Within r2SCAN+rVV10, a loss peak (mostly the O-H stretch of hydrogen-bonded OH bonded to Si; the lower in wavenumber of 2 such) in the infrared difference spectrum (after less before, reacting groups only, field normal to the surface, 20 cm-1 line width) of the step Sn-O-H* + HfCl4 → Sn-O-HfCl3* + HCl (earlier: SnCl4 binds at O-H and loses Cl as HCl, then H2O replaces the grafted group's Cl with OH, releasing HCl (three times)) on hydroxylated α-cristobalite SiO2(101) (single silanols, 4.9 OH/nm²) (1.6 nm² surface cell) (remark: such values missed their lab check in r2SCAN+rVV10; the product may have lower forms) is found to have a harmonic frequency of 3368 1/cm.